At the DD-RSH-CAM level, the point defect Sn_Se in MgZn3Se4 [P-43m] (chemically ordered alloy) (remark: this charge state isn't settled) shows a distance from the Sn atom to its nearest neighbour, Zn (charge -2) of 2.50 Å and a displacement of the Sn atom from the lattice site (charge -2) of 0.10 Å.